We ran rev-vdW-DF2 on interstitial N in the subsurface of Al-terminated Al<sub>3</sub>Ti(110) (N adlayer at 10.0 at./nm² (7 at./cell), most weakly held atom buried at its energetically preferred site no more than 2.15 Å down, rest of the layer still on the surface) (remark: the layer reconstructs the surface, and other reconstructions may be lower; a whole plane shifted sideways, so it may depend on the slab's size; metastable, as a structure with a displaced host atom lies lower) and found that its N z-coordinate relative to the top atoms of the clean slab (positive towards vacuum) is -0.60 Å, its nearest-neighbor N–Al distance is 1.87 Å, its nearest-neighbor N–Ti distance is 1.92 Å, its distance from N to its nearest N neighbor in the adlayer is 2.73 Å and its N Bader charge is -2.11 e.

When atomic nitrogen adsorbed on the Ni–Si-terminated (010) surface of NiSi (axes b < a < c, the most weakly bound atom of an adsorbed layer of 10.4 N atoms/nm² (6 per cell), with the others left on the surface, most stable site) is calculated with rev-vdW-DF2, the N z-coordinate relative to the top atoms of the clean slab (positive towards vacuum) is 0.01 Å, the nearest-neighbor N–Si distance is 1.74 Å, the nearest-neighbor N–Ni distance is 1.83 Å, the distance from N to its nearest N neighbor in the adlayer is 2.87 Å and the N Bader charge is -1.82 e.

We ran rev-vdW-DF2 on the nitrogen atom adsorbed on the Si termination of TaSi<sub>2</sub>(10-12) (most favorable site of the most weakly adsorbed atom at a surface coverage of 9.8 N atoms per nm² (10 per supercell), the rest left on the surface) (remark: the layer reconstructs the surface, and other reconstructions may be lower) and found that its N z-coordinate relative to the top atoms of the clean slab (positive towards vacuum) is 0.59 Å, its nearest-neighbor N–Si distance is 1.68 Å, its nearest-neighbor N–Ta distance is 2.27 Å, its distance from N to its nearest N neighbor in the adlayer is 2.53 Å and its N Bader charge is -1.95 e.

We ran rev-vdW-DF2 on the transition state for diffusion of N into the Si/Ti-terminated C54-TiSi2(131) surface (axes a < b < c, 1.4 N atoms/nm², between its most stable site up to 2.15 Å deep and that 2.15 to 4.3 Å deep) and found that its N z-coordinate relative to the top atoms of the clean slab (positive towards vacuum) is -3.29 Å, its nearest-neighbor N–Si distance is 1.87 Å, its nearest-neighbor N–Ti distance is 1.91 Å and its N Bader charge is -1.81 e.